{"compound": "a-InGaO (In:Ga = 1:5)", "system": "Ga atom (bonded to 5 O; to 4 O without the defect; 2.23 Å from the defect) at interstitial H (charge -1; as a hydroxyl; nearest metals Ga at 2.2 Å, Ga at 2.3 Å, Ga at 2.3 Å, Ga at 2.6 Å and Ga at 2.7 Å)", "method": "DFT (r2SCAN)", "remark": "not checked against measurements; a learned potential made the glass; metals trap two of the electrons, and in HSE06 such forms are almost never as stable as charge +1; includes a lasting rearrangement of the glass; without the cell's charged background, about 0.2 eV higher per unit of positive charge; with the core hole its sign may differ", "Ga 1s binding energy shift in the initial-state approximation, relative to the Ga mean in the pristine film [eV]": -0.23, "Ga 1s BE shift (initial state only, same atom, defective minus pristine) [eV]": -0.15}
{"compound": "a-In–Ga–Zn–O with cation ratio In:Ga:Zn = 10:1:1", "system": "Ga atom (bonded to 4 O; to 5 O without the defect; 3.81 Å from the defect) at interstitial H (charge -1; as a hydroxyl; nearest metals In at 2.5 Å, In at 2.6 Å, In at 2.7 Å, In at 2.7 Å and In at 3.0 Å)", "method": "LAK on r2SCAN geometries", "remark": "such values missed their lab check; a learned potential made the glass; it may ionize in a larger cell; metals trap two of the electrons, and in HSE06 such forms are almost never as stable as charge +1; includes a lasting rearrangement of the glass", "C_Q(⁷¹Ga) [MHz]": 26.4}
{"compound": "adsorbed SiClOCH(CH3)2 on Si/Ti-terminated Ti5Si3(0001)", "method": "rev-vdW-DF2", "remark": "the program warned about an electronic state", "nearest-neighbour O_ads–Ti_surf distance [Å]": 2.07, "nearest-neighbour Si_ads–Ti_surf distance [Å]": 2.44, "nearest-neighbour Cl_ads–Ti_surf distance [Å]": 2.50, "r(C–C) within the adsorbate [Å]": 1.52, "intramolecular C–O bond length of the adsorbed species [Å]": 1.47, "intramolecular O–Si bond length of the adsorbed species [Å]": 1.75}
{"compound": "TiSi", "space_group": "Pnma", "system": "randomly placed interstitial O atoms, 12.0 per 100 lattice sites", "method": "DFT-PBEsol", "remark": "a cell changed shape, which a film might not allow", "root mean square deviation (RMSD) of atomic positions from the lattice sites [Å]": 0.19, "largest principal strain against the equal-volume perfect lattice in any cell, good to 2 points [%]": 5.3, "average interstitial–Si coordination number": 1, "average interstitial–Ti coordination number": 3}
{"compound": "the reaction Si2H6* + F* → SiH3SiH2* + HF* on Si-terminated ZrSi2(021) (axes c < a < b)", "method": "RPBE//rev-vdW-DF2", "remark": "not checked against measurements; a pose with a barely broken bond is lower", "reaction energy for separately adsorbed reactants and products [eV]": 0.14}
{"compound": "aluminum nitride", "system": "Ga replacing Al neighboring a missing N atom, charge -2, spin 1/2, about Cs symmetry, nucleus: Al with 4 N at 1.86 to 1.90 Å, 5.25 Å from the atom with the most spin, mean of 2 alike", "method": "r2SCAN on HSE06 geometries", "²⁷Al quadrupolar coupling constant [MHz]": -2.87, "spin density integrated over the atom's Voronoi cell [electrons]": 0.010}
{"compound": "one-third dissociated H2S monolayer on zinc-blende ZnS(110) (one molecule per surface Zn, fragments SH and H)", "system": "gain peak (mostly the antisymmetric S-H stretch of hydrogen-bonded SH2 bonded to Zn) in the infrared difference spectrum (after less before, reacting groups only, field normal to the surface, 20 cm-1 line width) of the step S-H* + MoO2Cl2 → S-MoO2Cl* + HCl, 1.2 nm² surface cell", "method": "r2SCAN+rVV10", "remark": "not checked against measurements; the product may have lower forms", "infrared intensity per cell of a single line as high as the gain peak [km/mol]": 15}
{"compound": "InAs (F-43m) at a substitutional Hf doping level of 5.6×10²⁰ cm⁻³ (In-site dopant fraction x = 3.12%)", "system": "periodic doping, neutral charge state, lattice vectors held at pristine r2SCAN+rVV10 values, SOC off", "method": "DFT (r2SCAN)", "remark": "the same calculation in HSE06 missed its lab check; dopant states pin the Fermi level, so the carrier count is an estimate", "Moss–Burstein shift from rigid-band filling of the pure host to the same electron concentration [eV]": 1.320, "optical effective mass m*_opt from rigidly filling the undoped host's conduction band with as many electrons [m_e]": 0.232, "unscreened Drude plasma frequency of the pure host with equivalent rigid-band electron doping [eV]": 1.42}
{"compound": "a-GaZnO (Ga:Zn = 2:1)", "system": "O atom (of a hydroxyl; neighbours Zn at 1.93 Å (which has 4 O), Ga at 1.94 Å (6 O); H at 0.973 Å; 0.97 Å from the defect) at interstitial H (charge -1; as a hydroxyl; nearest metals Zn at 2.3 Å, Ga at 2.4 Å, Zn at 2.9 Å, Ga at 2.9 Å and Ga at 3.1 Å)", "method": "DFT (r2SCAN)", "remark": "such values missed their lab check; a learned potential made the glass; metals trap two of the electrons; includes a lasting rearrangement of the glass; the sign means little, as η is near 1", "¹⁷O quadrupolar coupling constant C_Q [MHz]": 6.11, "η (EFG)": 0.97}
{"compound": "HZO", "space_group": "Pc, No. 7", "system": "Ga replacing Hf neighboring N replacing O, orthorhombic (polar), (001) planes occupied alternately by Hf and Zr, defect charge +3, O site with CN = 3, C1 local symmetry", "method": "DFT (r2SCAN)", "remark": "further local modes may be missing", "d_min(N–O) at the defect [Å]": 1.308, "total spin moment m_spin [Bohr magnetons]": 1}
{"compound": "polar o-phase (Pca21) ZrO2 (001) film with 8 layers of metal ions and vacuum on both sides", "system": "polar axis along c, 1×2 supercell, 1 O²⁻ transferred from the negative to the positive surface per 53 Å²", "method": "PBEsol on r2SCAN+rVV10 geometries", "remark": "not checked against measurements", "E_vac(P+ face) − E_vac(P− face) [eV]": -0.41}
{"compound": "CH2CCHC* dissociation into CH2C* and CHC* on N-precovered Ir(111) (3.9 N/nm²)", "system": "supercell area of 1.03 nm²", "method": "r2SCAN+rVV10//rev-vdW-DF2", "remark": "not checked against measurements", "reaction energy for separately adsorbed reactants and products [eV]": 0.36}